First-principles data

- ordered AlSb0.5As0.5 (No. 115): r2SCAN+rVV10 volume 26 Å³/atom